{"compound": "isolated neutral Ti–Mo atom pair", "system": "spin treatment: unrestricted, state: lowest found", "method": "scalar-relativistic r2SCAN", "remark": "spin-contaminated, so the true ground state's may differ", "net number of unpaired spins (1.8 Å apart)": 2, "net number of unpaired spins (2 Å apart)": 2}
{"compound": "isolated neutral Pd–Tl atom pair", "system": "spin treatment: unrestricted, state: lowest found", "method": "scalar-relativistic LDA", "remark": "unlike r2SCAN's", "net number of unpaired spins (0.5 Å apart)": 3}
{"compound": "isolated neutral Ga–Cs atom pair", "system": "spin treatment: unrestricted, state: lowest found", "method": "scalar-relativistic r2SCAN", "net number of unpaired spins (0.3 Å apart)": 2, "net number of unpaired spins (0.45 Å apart)": 4, "net number of unpaired spins (0.5 Å apart)": 4, "net number of unpaired spins (0.6 Å apart)": 4, "net number of unpaired spins (0.7 Å apart)": 2, "net number of unpaired spins (0.8 Å apart)": 2}
{"compound": "isolated neutral Ca–I atom pair", "system": "spin treatment: unrestricted, state: lowest found", "method": "scalar-relativistic r2SCAN", "net number of unpaired spins (0.6 Å apart)": 1, "net number of unpaired spins (0.7 Å apart)": 1, "net number of unpaired spins (0.8 Å apart)": 1, "net number of unpaired spins (0.9 Å apart)": 1, "net number of unpaired spins (1 Å apart)": 1, "net number of unpaired spins (1.1 Å apart)": 3}